Computed values

Crystal; Theory; Remark; ΔVt [V]; Increase in total thickness (Δd) [angstrom]; E_form per cation w.r.t. crystalline oxide [eV]
amorphous SiO2/HfO2 with an oxide layer of 50% P and 50% Sn; r²SCAN; a learned potential made the glass; -0.353; 3.38; -0.010
a-SiO2/(Ta,In)Ox/a-HfO2 (Ta:In = 75:25 in the interlayer); r²SCAN; a learned potential made the glass; -0.148; 3.12; 0.258
amorphous SiO2/HfO2 with an oxide layer of 50% Ge and 50% Sn; r²SCAN; a learned potential made the glass; -0.096; 2.75; 0.596
amorphous SiO2/HfO2 with a dipole layer of Sc oxide; r²SCAN; a learned potential made the glass; -0.062; 2.12; 0.262
a-SiO2/(Ag,C)Ox/a-HfO2 (Ag:C = 75:25 in the interlayer); r²SCAN; a learned potential made the glass; -0.906; 2.37; -0.076
a-SiO2/(Ce,Zr)Ox/a-HfO2 (Ce:Zr = 75:25 in the interlayer); r²SCAN; a learned potential made the glass; -0.369; 2.93; 0.478
amorphous SiO2/HfO2 with a dipole layer of Ba oxide; r²SCAN; a learned potential made the glass; -1.33; 3.11; -1.42
amorphous SiO2/HfO2 with an oxide layer of 50% Ca and 50% Ge; r²SCAN; a learned potential made the glass; -0.464; 2.35; -0.252
a-SiO2/(V,Sr)Ox/a-HfO2 (V:Sr = 75:25 in the interlayer); r²SCAN; a learned potential made the glass; -0.378; 3.38; -0.703
amorphous SiO2/HfO2 with an oxide layer of 75% Ac and 25% Ta; r²SCAN; a learned potential made the glass; -0.488; 3.31; -0.589
a-SiO2/(Dy,Ga)Ox/a-HfO2 (Dy:Ga = 75:25 in the interlayer); r²SCAN; a learned potential made the glass; -0.447; 2.43; 0.067
a-SiO2/(Ta,W)Ox/a-HfO2 (Ta:W = 75:25 in the interlayer); r²SCAN; a learned potential made the glass; -0.271; 3.59; 0.183
a-SiO2/(Ti,Ga)Ox/a-HfO2 (Ti:Ga = 75:25 in the interlayer); r²SCAN; a learned potential made the glass; 0.003; 2.34; 0.202
a-SiO2/(Pb,Sr)Ox/a-HfO2 (Pb:Sr = 75:25 in the interlayer); r²SCAN; a learned potential made the glass; -1.01; 2.92; -0.568
amorphous SiO2/HfO2 with an oxide layer of 50% B and 50% C; r²SCAN; a learned potential made the glass; -0.397; 3.07; 0.017
a-SiO2/(Y,Ge)Ox/a-HfO2 (Y:Ge = 75:25 in the interlayer); r²SCAN; a learned potential made the glass; -0.322; 2.60; -0.008